- alpha-Al2O3, aluminum-site vacancy next to a germanium atom occupying an aluminum lattice site (V_Al–Ge_Al), lowest-energy configuration for each charge state: DD-r2SCAN (remark: the spin is unsure; not checked against measurements) relaxation volume ΔV_rel of the 0 charge state 3.9 Å³